DFT results

compound & space group & functional & remark & mixing energy relative to SrBaTi2O6 and PbBaTi2O6 in the P4/mmm structure [meV/atom] \\
\hline
Ba2 O12 Pb1 Sr1 Ti4 & #139 & PBE+U & doubtful: it includes the strain energy of another functional's geometry & -0.097 \\